Calculations on SrPt5Ge2 (space group Immm) with r2SCAN yield an imaginary part of the dielectric constant due to interband transitions at 3 eV of 10 and an imaginary part of the dielectric constant due to interband transitions at 5 eV of 5.8.